When CeIn3S6 (P21/m) is calculated with r2SCAN, the formation energy is -1.16 eV/atom.
We ran r2SCAN on orthorhombic Cu₂S (Pnma, #62) and found that its average partial charge on copper by Bader partitioning is 0.41 e and its average partial charge on sulfur by Bader partitioning is -0.82 e.
When CaYAu2 (P4/mmm) is calculated with r2SCAN, the unscreened Drude plasma energy is 5.71 eV, the unscreened plasma energy (minimum over polarisation directions) is 5.64 eV, the ħω of the lowest plasmon is 10.95 eV, the plasmonic figure of merit −ε′/ε″ at 633 nm is 1.2, the solar-weighted absorptance of an optically thick sample is 34 % and the visible light transmittance of a 10 nm film is 60 %.
We ran r2SCAN on monoclinic Ca₂PdP₃ (P2₁/c, #14) and found that its ρ × λ (worst axis) is 75.5 ×10⁻¹⁶ Ω m².
We ran r2SCAN+U+rVV10 on triclinic C₁₄H₁₈Co₂N₂O₁₄ (P1̄, #2) and found that its distance between the nearest hydrogen and oxygen atoms is 0.97 Å, its distance between the nearest hydrogen and carbon atoms is 1.08 Å, its distance between the nearest carbon and oxygen atoms is 1.25 Å, its distance between the nearest nitrogen and carbon atoms is 1.34 Å, its nearest-neighbour spacing d(C–C) is 1.38 Å and its distance between the nearest cobalt and oxygen atoms is 2.05 Å.
We ran r2SCAN on rhombohedral Na₄PuHf₃S₈ (R3̄m, #166) and found that its V/N is 20.4 Å^3/atom.
We ran r2SCAN on monoclinic BaCuInF₇ (C2/c, #15) and found that its second-order elastic constant C11 is 129 GPa, its second-order elastic constant C12 is 48.7 GPa, its second-order elastic constant C13 is 42.4 GPa, its second-order elastic constant C22 is 119 GPa, its second-order elastic constant C23 is 38.6 GPa and its second-order elastic constant C33 is 50.6 GPa.
When Tl3ICl2 (Immm) is calculated with r2SCAN+rVV10 shifted to the HSE06 gap, the RI at 589 nm (along a) is 2.34, the n (E ∥ b, λ = 589 nm) is 2.36 and the n_c(589 nm) is 2.35.
We ran r2SCAN on Ta2VIr (Fm-3m) and found that its plasma energy is 2.73 eV, its √⟨v_F²⟩ is 4.42 ×10⁵ m/s and its product of electrical resistivity ρ and carrier mean free path λ is 32.1 ×10⁻¹⁶ Ω m².
We ran r2SCAN on trigonal BaGaTeO₆ (P3̄1c, #163) and found that its bulk modulus B_0 is 90 GPa.
When Mo3Cr3Si2 (R32) is calculated with r2SCAN, the unscreened Drude plasma energy is 4.63 eV, the unscreened plasma energy (minimum over polarisation directions) is 4.55 eV, the ħω of the lowest plasmon is 22.20 eV, the solar-weighted absorptance of an optically thick sample is 38 %, the visible light transmittance of a 10 nm film is 12 % and the energy width ΔE of the hyperbolic window is 0.00 eV.
When tetragonal La₂Pd₄ZnGa₃ (P4̄m2, #115) is calculated with r2SCAN, the Bader volume averaged over La sites is 22.2 Å^3, the Bader volume averaged over Pd sites is 21.9 Å^3, the Bader volume averaged over Zn sites is 15.2 Å^3 and the Bader volume averaged over Ga sites is 16.1 Å^3.
When W2Te3Se (Pm) is calculated with r2SCAN+rVV10, the second-order elastic constant C44 is 8.0 GPa, the second-order elastic constant C55 is 8.4 GPa, the second-order elastic constant C66 is 61.8 GPa, the second-order elastic constant C15 is 3.0 GPa, the second-order elastic constant C25 is -3.6 GPa and the second-order elastic constant C35 is 0.0 GPa.
When hexagonal Y₃Mg₃PdCuZn (P6̄, #174) is calculated with r2SCAN, the bulk modulus B_0 is 64 GPa.
When tetragonal Ca₂AgSn₈ (P4/mmm, #123) is calculated with r2SCAN, the plasma energy is 5.30 eV, the √⟨v_F²⟩ is 8.08 ×10⁵ m/s, the product of electrical resistivity ρ and carrier mean free path λ is 15.4 ×10⁻¹⁶ Ω m², the minimum plasma energy ħω_p is 4.78 eV, the max. plasma freq. is 6.21 eV and the electrical resistivity times electron mean free path (ρ·λ) for transport along the best axis is 11.5 ×10⁻¹⁶ Ω m².
We ran r2SCAN on tetragonal MgNi₂PdN (P4/mmm, #123) and found that its principal component of the electric field gradient at the magnesium site is -1.90 ×10²¹ V/m², its asymmetry parameter of the electric field gradient at Mg is 0.00, its size of the Mg NMR quadrupolar coupling C_Q is 9.14 MHz, its highest Mg NQR frequency is 2.74 MHz, its principal component of the electric field gradient at the nickel site is 4.00 ×10²¹ V/m² and its asymmetry parameter of the electric field gradient at Ni is 0.25.
When tetragonal Ni₅SnTe₂ (I4/mmm, #139) is calculated with r2SCAN+rVV10, the Ni 3d projected DOS at the Fermi level (states/eV per Ni atom) is 0.50, the Sn 5s projected DOS at the Fermi level (states/eV per Sn atom) is 0.007, the Sn 5p projected DOS at the Fermi level (states/eV per Sn atom) is 0.21, the Te 5s projected DOS at the Fermi level (states/eV per Te atom) is 0.004 and the Te 5p projected DOS at the Fermi level (states/eV per Te atom) is 0.42.
When monoclinic C₁₂H₂₀N₂O₂S (P2₁, #4) is calculated with r2SCAN+rVV10 shifted to the HSE06 gap, the n at 589 nm along the indicatrix axis 3° from the crystallographic c axis is 1.57, the n (E ∥ b, λ = 589 nm) is 1.69 and the refractive index at 589 nm nearly parallel to a* is 1.74.
We ran r2SCAN+rVV10 on monoclinic C₁₆H₉NO₆ (Pc, #7) and found that its C 2p electron count per atom (filled states) is 2.6, its normalized first moment of the occupied C 2p projected density of states about the VBM is -5.21 eV, its H 1s electron count per atom (filled states) is 0.7, its normalized first moment of the occupied H 1s projected density of states about the VBM is -6.15 eV, its O 2p electron count per atom (filled states) is 4.4 and its normalized first moment of the occupied O 2p projected density of states about the VBM is -4.32 eV.
We ran r2SCAN on orthorhombic Hf₅TaCo₆ (Immm, #71) and found that its average partial charge on hafnium by Bader partitioning is 1.38 e, its average partial charge on tantalum by Bader partitioning is 0.75 e and its average partial charge on cobalt by Bader partitioning is -1.27 e.
We ran r2SCAN on tetragonal Fe₂PtCu (I4/mmm, #139) and found that its interband ε_2 at 3 eV is 13 and its interband ε_2 at 5 eV is 7.0.
We ran r2SCAN on tetragonal Zr₂NiIn₅ (P4₂/mnm, #136) and found that its distance between the nearest nickel and indium atoms is 2.58 Å and its distance between the nearest zirconium and nickel atoms is 2.68 Å.
We ran r2SCAN+rVV10 shifted to the HSE06 gap on tetragonal In₂PoS₄ (I4/m, #87) and found that its calculated E_onset − E_g is 0.45 eV, its direct optical absorption onset E_onset at 10 μm⁻¹ is 3.16 eV, its α_direct at λ = 589 nm is 0.00 per μm and its theoretical maximum power conversion efficiency of a 0.5 μm thick solar cell from direct absorption is 7.7 %.
When the 119Sn Mössbauer parameters of orthorhombic Sr₂MgSnS₅ (Cmc2₁, #36) is calculated with r2SCAN, the isomer shift at Sn nuclei (CaSnO₃ or SnO₂ standard) is 1.35 mm/s, the ΔE_Q(Sn) is 0.55 mm/s, the principal component of the electric field gradient at the tin site is -5.99 ×10²¹ V/m² and the asymmetry parameter of the electric field gradient at Sn is 0.80.
We ran r2SCAN on hexagonal Ti₆CuSn₂ (P6̄2m, #189) and found that its principal component of the electric field gradient at the copper site is 4.25 ×10²¹ V/m², its asymmetry parameter of the electric field gradient at Cu is 0.00, its size of the Cu NMR quadrupolar coupling C_Q is 22.6 MHz, its highest Cu NQR frequency is 11.3 MHz, its principal component of the electric field gradient at the tin site is 16.7 ×10²¹ V/m² and its asymmetry parameter of the electric field gradient at Sn is 0.00.
We ran r2SCAN on tetragonal Mg₂RhZn₆ (P4₂/mnm, #136) and found that its ρ × λ (worst axis) is 14.0 ×10⁻¹⁶ Ω m².
When TaNbMo (Fmm2) is calculated with r2SCAN, the Ta 5d electron count per atom (filled states) is 4.0, the normalized first moment of the occupied Ta 5d projected density of states about E_F is -1.89 eV, the Nb 4d electron count per atom (filled states) is 4.2, the normalized first moment of the occupied Nb 4d projected density of states about E_F is -1.83 eV, the Mo 4d electron count per atom (filled states) is 5.2 and the normalized first moment of the occupied Mo 4d projected density of states about E_F is -2.15 eV.
We ran r2SCAN on rhombohedral BaSc₂O(BO₃)₂ (R32, #155) and found that its energy separation between the two highest valence bands is 0.19 eV.
We ran r2SCAN+rVV10 on Am4OBr6 (P63mc) and found that its magnetization M is 2.55 μ_B/atom.
When trigonal LaAu₂Ga₂Sn (P3̄m1, #164) is calculated with r2SCAN, the Ga 4s electron count per atom (filled states) is 1.3, the normalized first moment of the occupied Ga 4s projected density of states about E_F is -6.33 eV, the Ga 4p electron count per atom (filled states) is 2.1, the normalized first moment of the occupied Ga 4p projected density of states about E_F is -3.31 eV, the Sn 5s electron count per atom (filled states) is 1.5 and the normalized first moment of the occupied Sn 5s projected density of states about E_F is -7.13 eV.
When hexagonal NbSe₂ (P6₃/mmc, #194) is calculated with r2SCAN+rVV10, the average partial charge on niobium by Bader partitioning is 1.56 e and the average partial charge on selenium by Bader partitioning is -0.78 e.
When monoclinic Sr₂ScWO₆ (P2₁/c, #14) is calculated with r2SCAN+U, the Bader volume averaged over Sr sites is 16.0 Å^3, the Bader volume averaged over Sc sites is 8.1 Å^3, the Bader volume averaged over W sites is 9.4 Å^3 and the Bader volume averaged over O sites is 13.4 Å^3.